Computed values

CuSnTe2 (space group R-3m) by MACE-MPA-0 (machine-learned potential) -> shear modulus (Hill average) 7.68 GPa, Young's modulus (Hill average) 21.87 GPa, elastic constant C11 56.90 GPa, elastic constant C12 43.60 GPa, elastic constant C13 38.01 GPa, elastic constant C33 77.21 GPa
KRhTe<sub>2</sub> (space group R-3m) by PET-OMat-S (machine-learned potential) -> shear modulus (Hill average) 19.05 GPa, Young's modulus (Hill average) 49.37 GPa, elastic constant C11 90.69 GPa, elastic constant C12 33.65 GPa, elastic constant C13 22.15 GPa, elastic constant C33 47.68 GPa